DFT results

r2SCAN run on SnGe2SSe2 (P3m1, No. 156), Ga incorporated on the Sn sublattice (next to 3 S and 3 Se), 25% Ga substitution finished: unit-cell parameter a = 3.897 Å, cell parameter along the c axis = 21.54 Å, average bond length at the dopant site (6 nearest neighbors) = 2.790 Å, ΔV/V (per-atom volumes) = -2.829 %
PET-MAD-S 1.6 (machine-learned potential) run on Zr3NbAl2C2 (P3m1, No. 156), neutral antisite Nb on the Zr sublattice (site 1 of 3), pure-element reservoirs, 32-atom supercell finished: defect formation energy = 0.38 eV
LDA run on Hf2Zr3N4 (P-3m1, No. 164) (remark: doubtful: it includes the strain energy of another functional's geometry) finished: formation enthalpy = -2.14 eV atom⁻¹
SevenNet-0+D3(BJ) (machine-learned potential) run on Mg3ZnHf4N8 (C2, No. 5) finished: G_VRH = 58.92 GPa, aggregate Young's modulus Y (VRH) = 156.4 GPa, frequency of the highest optical mode at Γ in the computed cell = 719.6 cm⁻¹, E_mix (ref. ZnHfN2 and MgHfN2, both I-42d) = 1.987 meV/atom, Poisson's ratio νH in the Hill approximation = 0.328, isotropic aggregate VP = 5.649 km s⁻¹
PBEsol run on MgAu3Zn4(010) surface (C2/m, No. 12), thickness t = 5.5 Å finished: DOS near EF (about ±0.2 eV) = 0.368 states/eV per atom
r2SCAN run on La4LuScO9 (Cm, No. 8), N incorporated on the O sublattice (site 1 of 9), site fraction 1/18 finished: energy of substitution = 5.20 eV
LDA run on NpAs (neptunium monoarsenide) (Fm-3m, No. 225), (001) surface, thickness t = 14.3 Å (remark: doubtful: it includes the strain energy of another functional's geometry) finished: surface energy σ = 1.20 J m-2
SCAN+rVV10 run on NbSn2PtTe8 (P2/m, No. 10) finished: atomic volume = 29.1 A^3/atom
PBEsol run on Co2Pt3Ni4 (C2/m, No. 12), Ag incorporated on the Pt sublattice (next to 3 Co, 7 Ni and 2 Pt), site fraction 1/12 finished: DOS near EF (about ±0.4 eV) = 1.211 states/eV per atom, spin polarization P close to the Fermi level = -54.50 %, total spin magnetic moment of the cell = 29.44 μ_B, highest spin moment of any atom = 1.885 μ_B
r2SCAN run on Ta2NbCr5N4 (P4mm, No. 99), neutral Cr monovacancy (site 3 of 5), supercell of 48 atoms (remark: doubtful) finished: DOS near EF (about ±0.4 eV) = 0.321 states/eV per atom, spin polarization P close to the Fermi level = -29.79 %, total spin magnetic moment of the cell = 10.7 μ_B, highest spin moment of any atom = 2.702 μ_B
r2SCAN run on CdIn2SnAsP3 (Cm, No. 8) finished: atomic volume = 26.3 A^3/atom
HSE06 run on In5Al2Sb7 (Cm, No. 8), B incorporated on the Al sublattice (site 1 of 2), site fraction 1/6 (remark: doubtful: it includes the strain energy of another functional's geometry) finished: energy of substitution = 2.68 eV
HSE06 run on Nb5Ru (P4/mmm), (110) surface, 6.8 Å film (remark: doubtful: it includes the strain energy of another functional's geometry) finished: surface energy σ = 2.59 J m-2
PBEsol+DMFT run on ε-tricobalt nitride, O incorporated on the N sublattice, site fraction 1/6 finished: largest long-lived d-shell local moment in the paramagnetic state = 0.684 μ_B, largest equal-time local magnetic moment of any d shell = 1.611 μ_B
PBEsol run on Rb2ZnGe(010) surface (Cmcm, No. 63), thickness t = 15.7 Å finished: surface energy σ = 0.42 J m-2
PBEsol run on ordered Zr0.8Ti0.2N(110) surface (I4/m, No. 87), thickness t = 20.1 Å finished: DOS near EF (about ±0.2 eV) = 0.406 states/eV per atom